Computed values

a-In–Ga–Zn–O with cation ratio In:Ga:Zn = 4:1:1, O atom (neighbours In at 2.19 Å (which has 5 O), In at 2.25 Å (5 O), In at 2.29 Å (5 O), In at 2.32 Å (6 O); 1.68 Å from the defect) at an O vacancy (charge +2; the missing O was bonded to 4 In; nearest metals In at 2.0 Å, In at 2.3 Å, In at 2.5 Å, In at 2.6 Å and In at 3.1 Å) by HSE06 on r²SCAN geometries (remark: such values missed their lab check; a learned potential made the glass; includes a lasting rearrangement of the glass) => oxygen-17 quadrupolar coupling C_Q -1.06 MHz, EFG asymmetry parameter η 0.54
a-In–Ga–Zn–O with cation ratio In:Ga:Zn = 1:3:6, O atom (bonded to 1 In, 1 Ga and 2 Zn; 2.76 Å from the defect) at an O vacancy holding two H (charge +2; as one H on metal and a hydroxyl; the missing O was bonded to 1 Ga and 3 Zn; nearest metals Ga at 1.6 Å, Zn at 2.1 Å, Zn at 2.1 Å, Zn at 2.6 Å and In at 3.4 Å) by LAK on r²SCAN geometries (remark: such values missed their lab check; a learned potential made the glass) => oxygen-17 quadrupolar coupling C_Q -3.12 MHz
amorphous In-Zn-O with In:Zn = 1:1, O atom (bonded to 2 In and 2 Zn at 1.98 to 2.12 Å), defect-free, quenched sample 5 by LAK on r²SCAN geometries (remark: such values missed their lab check; a learned potential made the glass) => oxygen-17 quadrupolar coupling C_Q 3.13 MHz
amorphous In-Ga oxide (In:Ga = 1:2), O atom (bonded to 1 In and 3 Ga at 1.85 to 2.50 Å), defect-free, quenched sample 3 by r²SCAN with semicore states (remark: such values missed their lab check; a learned potential made the glass; the sign means little, as η is near 1) => oxygen-17 quadrupolar coupling C_Q -2.67 MHz
amorphous In-Ga-Zn oxide (In:Ga:Zn = 2:1:1), O atom (bonded to 3 In and 1 Zn; 2.07 Å from the defect) at interstitial H (charge -1; as a hydroxyl; nearest metals Ga at 2.2 Å, Zn at 2.3 Å, In at 2.4 Å, In at 3.0 Å and In at 3.0 Å) by LAK on r²SCAN geometries (remark: such values missed their lab check; a learned potential made the glass; it may ionize in a larger cell; metals trap two of the electrons, and in HSE06 such forms are almost never as stable as charge +1) => oxygen-17 quadrupolar coupling C_Q 1.40 MHz
amorphous Ga-Zn oxide (Ga:Zn = 5:1), O atom (neighbours Ga at 1.77 Å (which has 4 O), Ga at 1.90 Å (5 O); 3.57 Å from the defect) at an O vacancy holding one H (charge -1; as H on metal; the missing O was bonded to 3 Ga; nearest metals Ga at 1.6 Å, Ga at 2.1 Å, Ga at 2.2 Å, Zn at 3.2 Å and Ga at 3.6 Å) by HSE06 on r²SCAN geometries (remark: such values missed their lab check; a learned potential made the glass; metals trap two of the electrons) => oxygen-17 quadrupolar coupling C_Q -6.83 MHz, EFG asymmetry parameter η 0.29
amorphous In-Ga-O with In:Ga = 3:1, O atom (bonded to 2 In and 1 Ga at 1.95 to 2.08 Å), defect-free, quenched sample 5 by r²SCAN with semicore states (remark: such values missed their lab check; a learned potential made the glass) => oxygen-17 quadrupolar coupling C_Q 5.54 MHz
a-In–Ga–Zn–O with cation ratio In:Ga:Zn = 3:1:2, O atom (bonded to 1 In, 1 Ga and 2 Zn; 2.67 Å from the defect) at interstitial H (charge -1; as H on metal; nearest metals In at 1.8 Å, Zn at 2.0 Å, Ga at 2.7 Å, In at 2.8 Å and Zn at 2.9 Å) by LAK on r²SCAN geometries (remark: such values missed their lab check; a learned potential made the glass; usually not the lowest form at this charge; includes a lasting rearrangement of the glass) => oxygen-17 quadrupolar coupling C_Q 1.88 MHz
amorphous In-Ga-O with In:Ga = 1:1, O atom (bonded to 1 In and 2 Ga; 3.10 Å from the defect) at an O vacancy (charge +2; the missing O was bonded to 1 In and 2 Ga; nearest metals Ga at 1.9 Å, Ga at 2.1 Å, In at 2.4 Å, In at 3.4 Å and In at 3.6 Å) by HSE06 on r²SCAN geometries (remark: such values missed their lab check; a learned potential made the glass) => oxygen-17 quadrupolar coupling C_Q 5.04 MHz
amorphous Ga-Zn oxide (Ga:Zn = 2:1), O atom (bonded to 1 Ga and 2 Zn; 3.44 Å from the defect) at an O vacancy holding one H (charge -1; as H on metal; the missing O was bonded to 3 Ga; nearest metals Ga at 1.6 Å, Ga at 1.7 Å, Ga at 2.2 Å, Zn at 3.3 Å and Ga at 3.5 Å) by r²SCAN (remark: such values missed their lab check; a learned potential made the glass; metals trap two of the electrons) => oxygen-17 quadrupolar coupling C_Q 5.65 MHz, EFG asymmetry parameter η 0.62
amorphous Ga-Zn oxide (Ga:Zn = 1:2), O atom (bonded to 1 Ga and 2 Zn; 3.48 Å from the defect) at an O vacancy (charge 0; the missing O was bonded to 1 Ga and 2 Zn; nearest metals Ga at 1.5 Å, Zn at 1.5 Å, Zn at 1.9 Å, Ga at 3.0 Å and Zn at 3.3 Å) by LAK on r²SCAN geometries (remark: such values missed their lab check; a learned potential made the glass; the sign means little, as η is near 1) => oxygen-17 quadrupolar coupling C_Q 4.22 MHz
a-In–Ga–Zn–O with cation ratio In:Ga:Zn = 1:1:2, O atom (bonded to 1 In, 1 Ga and 1 Zn; 2.86 Å from the defect) at an O vacancy holding one H (charge -1; as H on metal; the missing O was bonded to 1 In, 1 Ga and 2 Zn; nearest metals In at 2.0 Å, Zn at 2.0 Å, Zn at 2.1 Å, Ga at 2.2 Å and Zn at 3.4 Å) by r²SCAN (remark: such values missed their lab check; a learned potential made the glass; metals trap two of the electrons, and in HSE06 such forms are almost never as stable as charge +1) => oxygen-17 quadrupolar coupling C_Q 5.18 MHz, EFG asymmetry parameter η 0.43
amorphous InGaZnO4 (cooled at 3 K/ps), O atom (bonded to 2 In, 1 Ga and 1 Zn; 3.98 Å from the defect) at interstitial H (charge +1; as a hydroxyl; nearest metals Ga at 2.3 Å, Ga at 2.6 Å, In at 2.8 Å, Zn at 2.9 Å and In at 3.0 Å) by HSE06 on r²SCAN geometries (remark: such values missed their lab check; a learned potential made the glass; includes a lasting rearrangement of the glass) => oxygen-17 quadrupolar coupling C_Q 3.77 MHz
amorphous Ga-Zn oxide (Ga:Zn = 1:1), O atom (bonded to 1 Ga and 2 Zn at 1.83 to 1.98 Å), defect-free, quenched sample 4 by r²SCAN with semicore states (remark: such values missed their lab check; a learned potential made the glass) => oxygen-17 quadrupolar coupling C_Q 4.84 MHz
amorphous In-Ga-Zn oxide (In:Ga:Zn = 3:2:1), O atom (bonded to 2 In and 1 Ga at 1.88 to 2.26 Å), defect-free, quenched sample 5 by r²SCAN with semicore states (remark: such values missed their lab check; a learned potential made the glass) => oxygen-17 quadrupolar coupling C_Q 4.59 MHz
amorphous In-Ga-O with In:Ga = 2:1, O atom (bonded to 2 In and 1 Ga; 2.86 Å from the defect) at interstitial H (charge -1; as H on metal; nearest metals Ga at 1.6 Å, In at 2.1 Å, Ga at 3.0 Å, Ga at 3.1 Å and Ga at 3.4 Å) by LAK on r²SCAN geometries (remark: such values missed their lab check; a learned potential made the glass; usually not the lowest form at this charge) => oxygen-17 quadrupolar coupling C_Q 4.94 MHz
amorphous In-Zn-O with In:Zn = 5:1, O atom (bonded to 3 In and 1 Zn; 3.29 Å from the defect) at an O vacancy holding one H (charge +1; as H on metal; the missing O was bonded to 2 In and 2 Zn; nearest metals Zn at 1.9 Å, In at 2.2 Å, In at 2.3 Å, Zn at 2.7 Å and In at 3.8 Å) by LAK on r²SCAN geometries (remark: such values missed their lab check; a learned potential made the glass; the sign means little, as η is near 1) => oxygen-17 quadrupolar coupling C_Q 2.60 MHz
Ga2O3 with an amorphous structure, O atom (bonded to 3 Ga; 2.90 Å from the defect) at interstitial H (charge +1; as a hydroxyl; nearest metals Ga at 2.4 Å, Ga at 2.4 Å, Ga at 2.8 Å, Ga at 3.0 Å and Ga at 3.3 Å) by r²SCAN (remark: such values missed their lab check; a learned potential made the glass) => oxygen-17 quadrupolar coupling C_Q 5.09 MHz, EFG asymmetry parameter η 0.65
a-In–Ga–Zn–O with cation ratio In:Ga:Zn = 3:1:1, O atom (bonded to 2 In and 2 Ga; 2.81 Å from the defect) at an O vacancy (charge 0; the missing O was bonded to 1 In and 2 Ga; nearest metals In at 1.4 Å, Ga at 1.8 Å, Ga at 2.3 Å, In at 3.5 Å and In at 3.5 Å) by r²SCAN (remark: such values missed their lab check; a learned potential made the glass; it may ionize in a larger cell) => oxygen-17 quadrupolar coupling C_Q 2.61 MHz, EFG asymmetry parameter η 0.47
a-In–Ga–Zn–O with cation ratio In:Ga:Zn = 2:3:1, O atom (bonded to 1 In and 3 Ga; to 1 In and 2 Ga without the defect; 3.53 Å from the defect) at an O vacancy holding two H (charge +2; as one H on metal and a hydroxyl; the missing O was bonded to 1 In and 2 Ga; nearest metals Ga at 1.9 Å, In at 1.9 Å, Ga at 3.1 Å, Ga at 3.2 Å and Ga at 3.6 Å) by HSE06 on r²SCAN geometries (remark: such values missed their lab check; a learned potential made the glass; includes a lasting rearrangement of the glass) => oxygen-17 quadrupolar coupling C_Q -2.59 MHz
amorphous Ga-Zn oxide (Ga:Zn = 1:5), O atom (bonded to 1 Ga and 2 Zn; 3.02 Å from the defect) at interstitial H (charge +1; as a hydroxyl; nearest metals Zn at 2.4 Å, Ga at 2.5 Å, Zn at 2.6 Å, Ga at 2.6 Å and Zn at 2.8 Å) by HSE06 on r²SCAN geometries (remark: such values missed their lab check; a learned potential made the glass) => oxygen-17 quadrupolar coupling C_Q 3.72 MHz
amorphous In-Ga oxide (In:Ga = 1:5), O atom (bonded to 1 In and 2 Ga; 2.60 Å from the defect) at an O vacancy (charge 0; the missing O was bonded to 3 Ga; nearest metals Ga at 1.5 Å, Ga at 1.5 Å, Ga at 3.4 Å, Ga at 3.7 Å and Ga at 3.7 Å) by r²SCAN (remark: such values missed their lab check; a learned potential made the glass; includes a lasting rearrangement of the glass) => oxygen-17 quadrupolar coupling C_Q 5.01 MHz, EFG asymmetry parameter η 0.65
amorphous In-Zn oxide (In:Zn = 1:3), O atom (bonded to 2 In and 1 Zn; 3.90 Å from the defect) at interstitial H (charge -1; as a hydroxyl; nearest metals Zn at 2.5 Å, In at 2.5 Å, Zn at 2.6 Å, In at 2.7 Å and Zn at 2.7 Å) by r²SCAN (remark: such values missed their lab check; a learned potential made the glass; it may ionize in a larger cell; metals trap two of the electrons, and in HSE06 such forms are almost never as stable as charge +1) => oxygen-17 quadrupolar coupling C_Q -2.82 MHz, EFG asymmetry parameter η 0.58
amorphous In-Ga-Zn oxide (In:Ga:Zn = 2:1:3), O atom (bonded to 1 In and 3 Zn; 3.37 Å from the defect) at an O vacancy (charge +2; the missing O was bonded to 1 In, 1 Ga and 2 Zn; nearest metals Zn at 2.1 Å, Zn at 2.3 Å, In at 2.4 Å, Ga at 2.4 Å and Zn at 3.3 Å) by HSE06 on r²SCAN geometries (remark: such values missed their lab check; a learned potential made the glass) => oxygen-17 quadrupolar coupling C_Q 2.65 MHz